{"compound": "Ce6SbS12", "space_group": "#148", "method": "r2SCAN+rVV10", "electrons per atom (filled shells, Ce 5d)": 1.9, "electrons per atom (filled shells, Ce 4f)": 1.0, "band centre from the Fermi level (filled shells, Ce 4f) [eV]": -0.69, "electrons per atom (filled shells, Sb 5s)": 1.6, "band centre from the Fermi level (filled shells, Sb 5s) [eV]": -9.52, "electrons per atom (filled shells, Sb 5p)": 2.3}
{"compound": "VNi3Al2", "space_group": "#123", "method": "r2SCAN", "electrons per atom (filled shells, V 3d)": 3.9, "band centre from the Fermi level (filled shells, V 3d) [eV]": -2.08, "electrons per atom (filled shells, Ni 3d)": 8.9, "band centre from the Fermi level (filled shells, Ni 3d) [eV]": -2.55, "electrons per atom (filled shells, Al 3p)": 2.5, "band centre from the Fermi level (filled shells, Al 3p) [eV]": -4.53}